compound	space group	case	method	surface formation energy [J/m²]
orthorhombic LaTmSc2O6	Pmc21, #26	(010) face	r2SCAN	1.32
monoclinic CdZn3Se4	P21, #4	(20-1) face	r²SCAN+rVV10	0.49